First-principles data

GW (G₀W₀@PBE) run on L10 AuCu (P4/mmm), -2.4% uniaxial strain along [001] finished: DOS within ~0.2 eV of E_F = 0.312 states/eV per atom
DFT-PBEsol run on Ni2Si2Zr (I4/mmm, No. 139) finished: DOS within ~0.2 eV of E_F = 0.594 states/eV per atom
rVV10 run on Br2ErH (P63/mmc, No. 194) (remark: doubtful) finished: DOS within ~0.2 eV of E_F = 1.446 states/eV per atom
WC run on CuNiH3 (Pm-3m), on the lattice of LiNiH3 finished: DOS within ~0.2 eV of E_F = 0.153 states/eV per atom, highest spin magnetic moment among all atomic sites = 0.000 Bohr magnetons
GAM run on CdHfTa (P4/nmm, No. 129) finished: DOS within ~0.2 eV of E_F = 0.791 states/eV per atom
DFT (r2SCAN) run on CSiW2 (Imm2, No. 44) finished: DOS within ~0.2 eV of E_F = 0.230 states/eV per atom, ⟨v_F⟩ = 4.734 10⁵ m/s
r2SCAN+SOC run on CsRbCd2Bi2 (P4mm), on the lattice of CsRbMg2Bi2 finished: DOS within ~0.2 eV of E_F = 0.103 states/eV per atom
WC run on HfScAg8 (P4/m) finished: DOS within ~0.2 eV of E_F = 0.242 states/eV per atom
GFN1-xTB (tight binding) run on Ge2PbSi5 (R3m, No. 160) finished: DOS within ~0.2 eV of E_F = 0.221 states/eV per atom
r2SCAN+rVV10 run on PdSn2 (Pnnm) finished: DOS within ~0.2 eV of E_F = 0.362 states/eV per atom
DFT (r2SCAN) run on CaLu2S3 (P-3m1, No. 164) finished: DOS within ~0.2 eV of E_F = 0.293 states/eV per atom
DFT (LDA) run on Lu2SnN (R-3m) finished: DOS within ~0.2 eV of E_F = 0.245 states/eV per atom, ⟨v_F⟩ = 6.815 10⁵ m/s
AM05 run on AlGaV6 (Pm-3, No. 200), using the V6AlSn cell parameters finished: DOS within ~0.2 eV of E_F = 1.860 states/eV per atom, near-E_F spin polarization = -4.67 %, highest spin magnetic moment among all atomic sites = 0.236 Bohr magnetons
hybrid DFT (HSE06) run on ScCo4Zn (F-43m), +1.5% uniaxial strain along [111] finished: DOS within ~0.2 eV of E_F = 0.386 states/eV per atom, near-E_F spin polarization = 19.30 %, highest spin magnetic moment among all atomic sites = 1.966 Bohr magnetons, E_strained − E_unstrained = 1.390 meV atom⁻¹, stress along the uniaxial loading direction (positive for tension) = 2.075 GPa
PBEsol+SOC run on NiRuTaZn (F-43m, No. 216) finished: DOS within ~0.2 eV of E_F = 0.733 states/eV per atom
DFT-PBEsol run on GaIn2La3 (P-3m1, No. 164), uniaxially strained by +0.75% along [11-20] finished: DOS within ~0.2 eV of E_F = 0.628 states/eV per atom, E_strained − E_unstrained = 0.297 meV atom⁻¹, stress along the uniaxial loading direction (positive for tension) = 0.430 GPa
HSE06+D3(BJ) run on MoSSe3Ta (P3m1, No. 156) finished: DOS within ~0.2 eV of E_F = 0.350 states/eV per atom, Voigt–Reuss–Hill shear modulus = 42.59 GPa, VRH-averaged elastic modulus E = 105.1 GPa, elastic tensor component C11 = 206.4 GPa, elastic tensor component C12 = 56.19 GPa, elastic tensor component C13 = 12.93 GPa
hybrid DFT (HSE06) run on Al2BInSb4 (P3m1, No. 156) finished: DOS within ~0.2 eV of E_F = 0.039 states/eV per atom
DFT (r2SCAN) run on A15 GeV3 finished: DOS within ~0.2 eV of E_F = 1.413 states/eV per atom
DFT-PBEsol run on YCoAl2 (Cmcm) finished: DOS within ~0.2 eV of E_F = 0.772 states/eV per atom
DFT (r2SCAN) run on AsSSn2 (R-3m, No. 166), uniaxially strained by -1.2% along [11-20] finished: DOS within ~0.2 eV of E_F = 0.467 states/eV per atom, ⟨v_F⟩ = 7.075 10⁵ m/s, E_strained − E_unstrained = 0.411 meV atom⁻¹, stress along the uniaxial loading direction (positive for tension) = -0.596 GPa
DFT (r2SCAN) run on Al2Pt4ScTi (P4/mmm, No. 123) finished: DOS within ~0.2 eV of E_F = 0.511 states/eV per atom
DFT-PBEsol run on Hf3C (Immm), on the lattice of Ti3C finished: DOS within ~0.2 eV of E_F = 0.837 states/eV per atom, ⟨v_F⟩ = 3.279 10⁵ m/s
mBEEF run on Al4PtRh2 (Cmmm, No. 65) finished: DOS within ~0.2 eV of E_F = 0.305 states/eV per atom
PBEsol+SOC run on Au2Pt (P-3m1, No. 164) finished: DOS within ~0.2 eV of E_F = 0.433 states/eV per atom, ⟨v_F⟩ = 7.394 10⁵ m/s
mBEEF run on AlRuW (P3112, No. 151), using the WCuAl cell parameters finished: DOS within ~0.2 eV of E_F = 0.664 states/eV per atom
SOGGA run on Pd7Ga (Fm-3m) finished: DOS within ~0.2 eV of E_F = 1.326 states/eV per atom
DFT-PBEsol run on O2SSbZr4 (P-6m2, No. 187), using the Zr4C2SbS cell parameters finished: DOS within ~0.2 eV of E_F = 0.678 states/eV per atom
AM05 run on N3Nb2V (Cm, No. 8), using the TaNb2N3 cell parameters finished: DOS within ~0.2 eV of E_F = 0.168 states/eV per atom
r2SCAN+SOC run on LuPb (Cmcm, No. 63), using the ScPb cell parameters finished: DOS within ~0.2 eV of E_F = 0.446 states/eV per atom, ⟨v_F⟩ = 5.530 10⁵ m/s
WC run on BaCu2Si2N (I4/mmm) finished: DOS within ~0.2 eV of E_F = 0.304 states/eV per atom
vdW-DF2 run on AlNbRu (Cmcm, No. 63) finished: DOS within ~0.2 eV of E_F = 0.509 states/eV per atom